Crystal; Space group; Theory; Formation energy from the elements [eV/atom]
ordered CrSn0.5Ge0.5; I4/mmm, no. 139; r2SCAN; 0.16
CuHfSnO5; P21, no. 4; r2SCAN+rVV10; -2.31
CuAuCdO; P4mm, no. 99; r2SCAN; -0.63
Ni2AlZr2N5; P1; r2SCAN; -1.03
YAu2InSe5; P-1, no. 2; r2SCAN+rVV10; -0.81
KTlBr4; Pnna, no. 52; r2SCAN+rVV10; -1.07
Pd2HfO5; P2/m, no. 10; r2SCAN; -1.63
Rh2WO6; P321; r2SCANh; -1.53